Within r²SCAN+rVV10, KNaNi₂Rh₂AlSi₃ in P4mm is found to have a shear modulus of 32 GPa and a Young's modulus of 80 GPa.